rev-vdW-DF2 run on hfac adsorbed on Al/Cu-terminated θ-CuAl2(101), hfac: hexafluoroacetylacetonate (remark: the surface itself rearranges) finished: longest C-F bond length within the adsorbate = 1.41 Å